DFT results

Crystal & System & Theory & Remark & Intensity-weighted centroid of the harmonic frequencies [1/cm] \\
\hline
amorphous SiO$_{2}$ surface with 4.1 OH groups per nm² & band of the bend of CH bonded to two C and Ru (mixed with the C-C stretch of CH bonded to two C and Ru; the 2nd highest in wavenumber of 4 such; 2 modes per cell) at the reacting site before the step O-H* + O-Ru(C5H5)* → (O)2Ru* + CpH (earlier: RuCp2 binds at O-H and loses Cp as CpH), 1.5 nm² supercell & PBEsol & such values missed their lab check in r2SCAN+rVV10; one small patch, and a learned potential made the glass & 1024 \\